DFT results

According to transition-state theory on rev-vdW-DF2//r²SCAN+rVV10, the reaction AlEt3 → AlEt2* + Et* (AlEt3 = triethylaluminium) at a full inhibitor layer of (dimethylamino)trimethylsilane (bound by SiMe3(NMe2) → SiC5H14N* + ½ H2; 2.0 per nm²) on clean W(110) (1.48 nm² cell, gas at 10 Pa) (remark: not checked against measurements; from a constrained structure, not a true saddle; the product can fall back, so it assumes a further step that takes 1 s; the top may be a constrained point on the way into the layer; with estimated vibrations) has a log10 of the net turnover frequency in s⁻¹ at 150 °C, neglecting competing reactions of -4.4, a log10 of the net turnover frequency in s⁻¹ at 250 °C, neglecting competing reactions of -5.2 and a log10 of the net turnover frequency in s⁻¹ at 350 °C, neglecting competing reactions of -6.8.